Simulation summary

r²SCAN run on PdZn2 (Cmm2) finished: formation enthalpy = -0.45 eV atom⁻¹
HSE06 run on TlTeI3 (P21/c) finished: formation enthalpy = -0.34 eV atom⁻¹
HSE06+D3 run on NaSnI3 (Cmc21) finished: formation enthalpy = -0.86 eV atom⁻¹
r²SCAN run on Sc4Zn3In (R-3m) finished: formation enthalpy = -0.44 eV atom⁻¹